Computed values

| crystal | system | functional | average Te–F bond length [Å] | Te–oxo bond length (avg.) [Å] | average Te–OH bond length [Å] | number of H-bonds donated by the solute to the outer waters | total number of HBs accepted from the outer solvating waters |
|---|---|---|---|---|---|---|---|
| [TeOF3(OH)2]- (solvent: water) | singlet octahedral complex | B3LYP-D4/C-PCM with 12 explicit outer waters | 1.963 | 1.850 | 1.947 | 2 | 5 |